Computed values

r²SCAN on HSE06 geometries gives a zirconium–oxygen defect pair (Zr_Y–O_i) in cubic Y2O3 (charge 0, spin 1/2, on the Y site with 6 O at a mean 2.28 Å, about C1 symmetry, nucleus: Y with 7 O at 2.23 to 2.52 Å, 2.52 Å from the atom with the most spin) (remark: this charge is never the stable one; the isotropic part lacks core polarization) an A_iso(⁸⁹Y) of 0.48 MHz and a ⁸⁹Y uniaxial hyperfine constant (A∥ − a_iso)/2 of -1.41 MHz.